Compound; Space group; Functional; Volume [Å³ per atom]
tetragonal YPt2Cu; I4/mmm; DFT (r2SCAN); 16.9